Crystal; Space group; Method; Hole effective mass (harmonic mean over directions) [m_0]
rhombohedral LaSrAsS; R3m; HLE17; 1.052
KIrSe2; P-3m1; r2SCAN; 0.950